Simulation summary

isolated Zr adatom on the bare AlN(10-10) surface / r2SCAN+rVV10 / nearest-neighbor N distance at the lowest-energy site: 2.07 Å / adatom z coordinate at its ground-state site, with the clean surface's topmost atom at z = 0: 1.57 Å / Bader charge at the lowest-energy site: 1.02 e / Hirshfeld spin moment (absolute value) of the adsorbed atom at its global-minimum adsorption site: 0.88 Bohr magnetons
isolated Mn adatom on the bare ZrN(100) surface / r2SCAN+rVV10 (remark: the program warned about an electronic state) / nearest-neighbor N distance at the lowest-energy site: 2.04 Å / adatom z coordinate at its ground-state site, with the clean surface's topmost atom at z = 0: 1.96 Å / Bader charge at the lowest-energy site: -0.16 e / Hirshfeld spin moment (absolute value) of the adsorbed atom at its global-minimum adsorption site: 4.68 Bohr magnetons
single Ga adatom on clean tetragonal W2N(001) (β-Mo2N structure) / rev-vdW-DF2 (remark: the surface is metastable, as it has a lower form) / d_min(adatom–N) at the saddle point of the lowest-energy hopping path: 2.29 Å / height above the topmost atom of the clean surface at the saddle point of the lowest-barrier hop: 1.85 Å / Bader charge in the transition state (TS) of the easiest hop: 0.11 e / adatom local spin magnetic moment, magnitude, by Hirshfeld analysis at the saddle of the minimum-barrier hop: 0.00 Bohr magnetons